Formula  Symmetry  Case  Functional  Calculated energy band gap [eV]
AgH3NBr  P2_1/m  (010) face, 8.9 Å thick film  HSE06 hybrid DFT  3.73